With r2SCAN + Landauer transport, we obtain for Si at the [0001]-tilt Σ7 (21-30) symmetric grain boundary in hcp Ru (Ru-site substitution, solute areal density 1.64 nm⁻²) (remark: this method missed its lab check on pure metals' clean boundaries; the solute changed the boundary's structure; may not be converged) a specific resistance added to the clean boundary's of 0.111 fΩ m², a specific resistance of 0.687 fΩ m², a mean electron reflection probability of 50.2 % and a Landauer conductance per area of 0.7308 ×10¹⁵ S/m².

Calculations on N at the coherent Σ3 (112)[1-10] twin STGB of Mo (bcc) (interstitial occupancy, solute areal density of 2.74×10¹⁴ cm⁻²) with r2SCAN + Landauer transport (remark: this method missed its lab check on pure metals' clean boundaries; may not be converged) yield a specific resistance added to the clean boundary's of 0.147 fΩ m², a specific resistance of 0.800 fΩ m², a mean electron reflection probability of 49.0 % and a Landauer conductance per area of 0.6121 ×10¹⁵ S/m².

With PBEsol + Landauer transport, we obtain for interstitial C at the asymmetric 35.4° grain boundary (1 -4 1)/(-11 -4 5) (Σ27) in fcc Cu (site ranked 10 of 65 from the most stable by a learned potential, 1.23 solute atoms per nm²) (remark: the same calculation in r2SCAN missed its lab check on pure metals' clean boundaries) a specific resistance added to the clean boundary's of 0.137 fΩ m², a specific resistance of 0.305 fΩ m², a mean electron reflection probability of 25.7 % and a Landauer conductance per area of 0.8426 ×10¹⁵ S/m².